Calculated properties

Q: What does ωB97M-V/SMD//B3LYP-D4 give for aqueous-phase scission of the aluminum–nitrogen bond in AlCl₂(H₂O)-NHAl(OH)₂(H₂O) (a molecular model for AlN) by the HF₂⁻ ion (extra explicit waters: 3, etchant: 1 M, path: new group binds to the metal first) (remark: this method missed its lab check; includes the metal's uptake of water; the metal may hold too few waters; forms with a further bridge, which can be much lower, were left out)?
A: The relative electronic energy of the pre-reactive complex (separated reactants set to zero) is -105.1 kJ mol⁻¹, the electronic energy of the first transition state (Al-F bond formation) relative to the separated reactants is -88.7 kJ mol⁻¹, the ΔE_elec(separated reactants → IM1, bond unbroken, new metal-bound group other than H2O) is -127.8 kJ mol⁻¹, the electronic energy of the second transition state relative to the separated reactants (Al-F forms and 2 H transfers) is -90.9 kJ/mol, the electronic energy of the second intermediate (bond intact, new non-water ligand on the metal) relative to separated reactants is -151.2 kJ mol⁻¹ and the ΔE(TS3, Al–N cleavage) relative to isolated reactants is -107.8 kJ mol⁻¹.

Task: estimate the ωB97M-V/SMD//B3LYP-D4 result for the aqueous cleavage of the Si-C bond of Si(OH)3-CH2F (a cluster model of a low-k film, as made or after a plasma) by HF2⁻ (3 further explicit waters, etchant at 1 mol/L, associative path) (remark: this method missed its lab check).
Answer: relative electronic energy of the pre-reactive complex (separated reactants set to zero) -59.2 kJ mol⁻¹, TS1 electronic energy relative to infinitely separated reactants (Si-F bond forming, H transferring) -27.9 kJ mol⁻¹, electronic energy of the adduct intermediate relative to the separated reactants -45.1 kJ mol⁻¹, electronic energy of TS2 (Si-C bond cleavage and H transfer) relative to the separated reactants 72.6 kJ mol⁻¹ and electronic energy of the post-reaction complex with respect to the separated reactants -179.5 kJ mol⁻¹

Task: estimate the ωB97M-V/SMD//B3LYP-D4 result for the aqueous hydrolysis by water of the Sn-O bond in the tin silicate cluster model SnF₃-OSi(OH)₃ (model with 3 extra explicit waters, bond hydrolysis in pure water) (remark: this method missed its lab check; includes the metal's uptake of water; the metal may hold too few waters; forms with a further bridge, which can be much lower, were left out).
Answer: relative electronic energy of the pre-reactive complex (separated reactants set to zero) -198.0 kJ mol⁻¹, ΔE‡ for Sn–O cleavage relative to separated reactants -136.3 kJ mol⁻¹ and electronic energy of the post-reaction complex with respect to the separated reactants -178.5 kJ mol⁻¹

Task: estimate the ωB97M-V/SMD//B3LYP-D4 result for the aqueous cleavage of the Si-Sb bond of SiH2(OH)-SbH2 (a cluster model of antimony-doped silicon) by water (helped by NH3) (plus 3 explicit H2O, etchant conc. 1 M, proceeding associatively) (remark: this method missed its lab check).
Answer: relative electronic energy of the pre-reactive complex (separated reactants set to zero) -43.1 kJ mol⁻¹, TS1 electronic energy relative to infinitely separated reactants (Si-O bond forming, H transferring) -5.2 kJ mol⁻¹, electronic energy of INT1 (adduct) relative to the isolated reactants -21.8 kJ mol⁻¹, Eel(TS2, Si–Sb cleavage) − Eel(separated reactants) -16.2 kJ mol⁻¹, electronic energy change from the isolated reactants to the second intermediate (bond cleaved, center bearing a new group) -74.2 kJ mol⁻¹ and E_elec(TS3, H transfer) − ΣE_elec(isolated reactants) -33.9 kJ mol⁻¹

Task: estimate the ωB97M-V/SMD//B3LYP-D4 result for the Si-O bond-breaking step in the wet etch of Si(CH₃)₂(OH)-OSi(OH)₃ (low-k organosilicate glass cluster model) by aqueous HF with H₃PO₄ (extra explicit H2O: 3, etchant: 1 mol/L, preassociated, mechanism: associative) (remark: this method missed its lab check).
Answer: relative electronic energy of the pre-reactive complex (separated reactants set to zero) -60.1 kJ mol⁻¹, ΔEel(separated reactants → TS1, Si–F formation + 3 H transfers) 8.6 kJ mol⁻¹, electronic energy of INT1 (adduct) relative to the isolated reactants -26.4 kJ mol⁻¹, ΔE(TS2, H transfer) relative to separated reactants -0.3 kJ mol⁻¹, electronic energy of the second reaction intermediate (adduct) measured from the reactants at infinite separation -7.3 kJ mol⁻¹ and electronic energy of TS3 (Si–O bond cleavage and H transfer) relative to separated reactants -0.9 kJ mol⁻¹

Q: What does ωB97M-V/SMD//B3LYP-D4 give for Si-O bond cleavage in Si(OH)₂F-OH by H₂PO₄⁻ in aqueous solution (plus 3 explicit H2O, etchant conc. 1 M, proceeding associatively) (remark: this method missed its lab check)?
A: The relative electronic energy of the pre-reactive complex (separated reactants set to zero) is -67.8 kJ mol⁻¹, the electronic energy of the first transition state (Si-O bond formation) relative to the separated reactants is -42.4 kJ mol⁻¹, the electronic energy of the adduct intermediate relative to the separated reactants is -59.8 kJ mol⁻¹, the electronic energy of TS2 (Si-O bond cleavage and H transfer) relative to the separated reactants is -25.5 kJ mol⁻¹ and the electronic energy of the post-reaction complex with respect to the separated reactants is -61.7 kJ mol⁻¹.

Q: What does ωB97M-V/SMD//B3LYP-D4 give for the aqueous cleavage of the Ge-O bond of GeH(GeH3)2-OH (a cluster model of germanium) by acid hydrolysis with H3O⁺ (3 further explicit waters, etchant at 1 mol/L, associative path) (remark: this method missed its lab check)?
A: The relative electronic energy of the pre-reactive complex (separated reactants set to zero) is -49.8 kJ mol⁻¹, the electronic energy of the adduct intermediate relative to the separated reactants is -47.4 kJ mol⁻¹ and the electronic energy of the post-reaction complex with respect to the separated reactants is -49.7 kJ mol⁻¹.

Task: estimate the ωB97M-V/SMD//B3LYP-D4 result for neutral Ge–Si bond hydrolysis in GeH₂F–SiH₃ (SiGe cluster model) in water (model with 3 extra explicit waters, reacting directly in pure water without forming an adduct) (remark: this method missed its lab check).
Answer: relative electronic energy of the pre-reactive complex (separated reactants set to zero) -24.8 kJ mol⁻¹, electronic energy of the transition state relative to the separated reactants, Ge-O forms, Ge-Si breaks and 3 H transfers 129.9 kJ mol⁻¹ and electronic energy of the post-reaction complex with respect to the separated reactants -40.9 kJ mol⁻¹

Task: estimate the ωB97M-V/SMD//B3LYP-D4 result for the Si-O bond-breaking step in wet etching of Ti silicate by aqueous HF plus H₃O⁺ (cluster model Si(OH)₃-OTi(OH)₃) (extra explicit H2O: 3, etchant: 1 mol/L, preassociated, mechanism: associative) (remark: this method missed its lab check; includes the metal's uptake of water; the metal may hold too few waters; forms with a further bridge, which can be much lower, were left out).
Answer: relative electronic energy of the pre-reactive complex (separated reactants set to zero) -116.8 kJ mol⁻¹, TS1 electronic energy relative to infinitely separated reactants (Si-F bond forming, H transferring) -90.6 kJ mol⁻¹, electronic energy of the adduct intermediate relative to the separated reactants -126.6 kJ mol⁻¹, Eel(TS2, Si–O cleavage) − Eel(separated reactants) -99.8 kJ mol⁻¹ and electronic energy of the post-reaction complex with respect to the separated reactants -107.9 kJ mol⁻¹

Q: What does ωB97M-V/SMD//B3LYP-D4 give for aqueous-phase H₃PO₄ attack cleaving the Sn–N linkage of the SnF₃-NHSn(OH)₃ cluster representing an oxidized tin nitride surface (extra explicit waters: 3, etchant: 1 M, path: new group binds to the metal first) (remark: this method missed its lab check; includes the metal's uptake of water; the metal may hold too few waters; forms with a further bridge, which can be much lower, were left out)?
A: The relative electronic energy of the pre-reactive complex (separated reactants set to zero) is -262.0 kJ mol⁻¹, the electronic energy of the first transition state (Sn-O bond formation) relative to the separated reactants is -234.0 kJ mol⁻¹, the electronic energy of the intermediate (bond intact, new non-water ligand on the metal) relative to separated reactants is -283.1 kJ mol⁻¹, the Eel(TS2, Sn–N cleavage) − Eel(separated reactants) is -202.9 kJ mol⁻¹ and the electronic energy of the post-reaction complex with respect to the separated reactants is -302.1 kJ mol⁻¹.

Q: What does ωB97M-V/SMD//B3LYP-D4 give for aqueous-phase scission of the hafnium–oxygen bond in HfF₃-OHf(OH)₃ (a molecular model for HfO₂) by the OH⁻ ion (3 additional explicit water molecules, 1 M etchant, hydrolysis) (remark: this method missed its lab check; includes the metal's uptake of water; the metal may hold too few waters; forms with a further bridge, which can be much lower, were left out)?
A: The relative electronic energy of the pre-reactive complex (separated reactants set to zero) is -277.8 kJ mol⁻¹, the ΔE‡ for Hf–O cleavage relative to separated reactants is -210.3 kJ mol⁻¹ and the electronic energy of the post-reaction complex with respect to the separated reactants is -224.3 kJ mol⁻¹.

Q: What does ωB97M-V/SMD//B3LYP-D4 give for Sc–O bond cleavage in the scandium silicate cluster model Sc(OH)₂(H₂O)–OSi(OH)₃ by aqueous H₂O₂ with the reagent's O–O bond left intact (extra explicit waters: 3, etchant: 1 M, path: new group binds to the metal first) (remark: this method missed its lab check; includes the metal's uptake of water; the metal may hold too few waters; forms with a further bridge, which can be much lower, were left out)?
A: The relative electronic energy of the pre-reactive complex (separated reactants set to zero) is -127.9 kJ mol⁻¹, the electronic energy of the first transition state (Sc-O bond formation) relative to the separated reactants is -97.4 kJ mol⁻¹, the ΔE_elec(separated reactants → IM1, bond unbroken, new metal-bound group other than H2O) is -115.3 kJ mol⁻¹, the ΔE(TS2, 2 H transfers) relative to separated reactants is -86.6 kJ mol⁻¹, the electronic energy of the second intermediate (bond intact, new non-water ligand on the metal) relative to separated reactants is -135.1 kJ mol⁻¹ and the E_rel of TS3 (2 H transfers, electronic energy, zero at isolated reactants) is -87.1 kJ mol⁻¹.

Task: estimate the ωB97M-V/SMD//B3LYP-D4 result for the aqueous cleavage of the Sn-O bond of Sn(CH3)(OH)2-OSn(OH)2CH3 (a cluster model of a tin-oxo resist) by oxalic acid (extra explicit waters: 3, etchant: 1 M, path: new group binds to the metal first) (remark: this method missed its lab check; includes the metal's uptake of water; the metal may hold too few waters; forms with a further bridge, which can be much lower, were left out).
Answer: relative electronic energy of the pre-reactive complex (separated reactants set to zero) -119.6 kJ mol⁻¹, electronic energy of the first transition state (Sn-O bond formation) relative to the separated reactants -94.7 kJ mol⁻¹, ΔE_elec(separated reactants → IM1, bond unbroken, new metal-bound group other than H2O) -122.4 kJ mol⁻¹, electronic energy of the second intermediate (bond intact, new non-water ligand on the metal) relative to separated reactants -163.2 kJ mol⁻¹, ΔE(TS3, Sn–O cleavage) relative to isolated reactants -127.5 kJ mol⁻¹ and electronic energy of the post-reaction complex with respect to the separated reactants -149.7 kJ mol⁻¹